Compound, Symmetry, Case, Method, Remark, Result
Ir4Cd4AlB, C2/m, -, BEEF-vdW, -, volume 17.3 Å³/atom
ordered Sc0.75In0.25N, "Pmmm, orthorhombic", "ε_biax = +2.4% in the (010) plane, all other strains zero", DFT-PBEsol, -, lowest optical phonon at the zone centre (negative if imaginary) 103.9 cm⁻¹
Os3As2, P-3m1, +3% shear strain between [0001] and [11-20], DFT-PBEsol, -, calculated band gap 0.00 eV
Ba2BiSbO6, "R-3, rhombohedral", -, DFT-r2SCAN, -, formation energy -2.24 eV/atom
SnBrI3, "P21, monoclinic", P = 1 GPa, HSE06+D3(BJ), -, calculated smallest direct gap 2.520 eV
LaAg2Si2, "I4/mmm, tetragonal", -, DFT-PBEsol, -, "density of states within about 0.2 eV of the Fermi level 0.260 states/eV per atom; Drude plasma energy (mean over directions) 4.367 eV; Drude plasma energy (in the basal plane) 4.379 eV; Drude plasma energy (along c) 4.343 eV; resistivity times mean free path, ρλ (mean over directions) 19.01 10⁻¹⁶ Ω m²; resistivity times mean free path, ρλ (in the basal plane) 20.38 10⁻¹⁶ Ω m²"
PbB2SnO6, "R-3, rhombohedral", -, MACE-MPA-0 (machine-learned potential), -, bulk modulus 109 GPa
KLiCdO2, "P3m1, trigonal", -, MACE-MPA-0 (machine-learned potential), -, elastic constant C44 25.10 GPa; Poisson's ratio (Hill average) 0.280; longitudinal speed of sound in a polycrystal 4.567 km/s; transverse speed of sound in a polycrystal 2.527 km/s; elastic Debye temperature 338.1 K
L12 TiAl3, -, -, MS-B86bl, -, volume 15.8 Å³/atom
CaLa2Zn3, "P4/mmm, tetragonal", -, HISS, -, lowest optical phonon at the zone centre (negative if imaginary) 65.10 cm⁻¹
Sr2CdBi2, Cmc21, -, PET-OMat-S (machine-learned potential), without LO-TO splitting, highest zone-center phonon 135 cm-1
ordered Sn0.25Ge0.625Si0.125, "P3m1, trigonal", -, DFT-PBEsol, -, calculated band gap 0.00 eV
MgAg2TiS4, "I-42m, tetragonal", -, DFT-r2SCAN, -, lowest optical phonon at the zone centre (negative if imaginary) 48.34 cm⁻¹; mean electronic relative permittivity 6.595; long-wavelength refractive index (mean over directions) 2.568
ordered Mg0.5Hg0.5S, "R-3m, rhombohedral", P = 6 GPa, HLE17, -, calculated smallest direct gap 2.138 eV
MgCdS2, P1, -, DFT-PBEsol, -, volume 22.9 Å³/atom
NaLi2Zr3Rh3Sn3, "Imm2, orthorhombic", P = 12 GPa, HISS, -, volume 15.6 Å³/atom
Ba3SiO, "Imma, orthorhombic", -, DFT-HSE06, -, calculated smallest direct gap 0.353 eV; hole mass (harmonic mean over directions) 0.211 m_e
Sr3BrCl5, Amm2, on the lattice of Ba3BrCl5, DFT-r2SCAN, -, mean distance to the nearest neighbour 3.011 Å; mean distance from the Sr site to its 9 nearest neighbours 3.302 Å
ZrSiC2, P63mc, -, PET-OMat-S (machine-learned potential), -, elastic constant C44 36.38 GPa; Poisson's ratio (Hill average) 0.346
InGa2BAs4, "R3m, rhombohedral", -0.8% (0001) biaxial strain, PET-MAD-S 1.6 (machine-learned potential), without LO-TO splitting, highest zone-center phonon 622 cm-1
V2WNb2, "R-3m, rhombohedral", -, DFT-r2SCAN, -, "resistivity times mean free path, ρλ (along c) 6.696 10⁻¹⁶ Ω m²"
ordered Mg0.5Cd0.5O, "R-3m, rhombohedral", +2% (0001) biaxial strain, DFT (LDA), -, "energy relative to the unstrained cell 7.868 meV/atom; mean in-plane stress, positive in tension 5.672 GPa"
TaAg3Zn2, P4/mmm, -, DFT-HSE06, -, calculated band gap 0.00 eV
Hf5ZrO6, P-6, -, DFT (LDA), -, density of states within about 0.4 eV of the Fermi level 0.073 states/eV per atom